We ran GGA-PBE on a sheet of SnBiSbS4 (two layers, turned 180°, S over S) and found that its calculated band-gap energy is 0.6 eV.